First-principles data

Calculations on SnGeO4 (I-4m2) with TASK yield a calculated bandgap energy of 3.04 eV. With LDA (VWN), we obtain for CaAuAg intermetallic (No. 44) a calculated bandgap energy of 0.00 eV. Calculations on YTi2Al4 (I4/mmm) with LDA (VWN) yield a calculated bandgap energy of 0.00 eV. Calculations on potassium mercury oxide (K₆Hg₃O) (No. 12) (at a pressure of 2 GPa) with HSE06 yield a calculated bandgap energy of 0.00 eV.